Calculated properties

Q: What does DFT-r2SCAN give for a neutral Be_Ta center in Ta2Be17 [#166] (38-atom cell)?
A: The mean outward shift of the defect site's first shell of neighbours is 0.000 Å and the largest shift of a host atom is 0.118 Å.

Task: estimate the DFT-r2SCAN result for a Si_Al center in Al4PtCo3 [#123] (1 in 16).
Answer: lattice constant a 3.949 Å, lattice constant c 6.170 Å, mean distance from the doped site to its 13 nearest neighbours 2.597 Å and change in volume per atom -0.448 %